{"compound": "CdGa2SiN4", "space_group": "Pmn21", "method": "HSEsol", "total magnetic moment per atom [μB per atom]": 0.0}
{"compound": "Y2BiO", "space_group": "P4/nmm", "method": "DFT (r2SCAN)", "total magnetic moment per atom [μB per atom]": 0.0}
{"compound": "CdZnSn2O6", "space_group": "P-1", "method": "DFT (r2SCAN)", "total magnetic moment per atom [μB per atom]": 0.0}
{"compound": "Zr6Cu17Al7", "space_group": "Fm-3m", "method": "DFT (r2SCAN)", "total magnetic moment per atom [μB per atom]": 0.0}
{"compound": "LiYMg6", "space_group": "P-43m", "method": "DFT (r2SCAN)", "remark": "the magnetic order is undecided", "total magnetic moment per atom [μB per atom]": 0.1}
{"compound": "PrNiGa", "space_group": "Pnma", "method": "DFT (r2SCAN)", "remark": "4f moments left out", "total magnetic moment per atom [μB per atom]": 0.0}
{"compound": "Ta4Re", "space_group": "I4/m", "method": "DFT (r2SCAN)", "total magnetic moment per atom [μB per atom]": 0.0}
{"compound": "Ba7Fe8PdAs16O44", "space_group": "Pm", "method": "r²SCAN+U", "total magnetic moment per atom [μB per atom]": 0.0}
{"compound": "ThAu2InAl", "space_group": "Pnma", "method": "DFT (r2SCAN)", "total magnetic moment per atom [μB per atom]": 0.0}
{"compound": "KThPa2O3N3", "space_group": "C2/m", "method": "r²SCAN+rVV10", "total magnetic moment per atom [μB per atom]": 0.0}
{"compound": "Mg2Sc2Te5", "space_group": "P63/mmc", "method": "DFT (r2SCAN)", "total magnetic moment per atom [μB per atom]": 0.0}
{"compound": "Hf2SnV5S12", "space_group": "P-1", "method": "DFT (r2SCAN)", "remark": "the magnetic order is undecided", "total magnetic moment per atom [μB per atom]": 0.0}